{"compound": "In3P2", "space_group": "P-3m1", "method": "PBEsol", "remark": "doubtful: the cell is unstable against strain in DFT", "C11 [GPa]": 54.45, "C12 [GPa]": 90.87, "C13 [GPa]": 39.41, "C33 [GPa]": 38.88, "C44 [GPa]": 33.89}